Calculated properties

Mn3GaVSe8 (R3m, No. 160) (under biaxial strain of +0.5% in the (0001) plane) was studied in DFT-r2SCAN (remark: doubtful), where its average DOS within approximately ±0.4 eV of the Fermi level equals 0.292 states/eV per atom, its spin polarization ratio near the Fermi energy equals 39.89 % and its largest atomic spin magnetic moment equals 3.018 μB.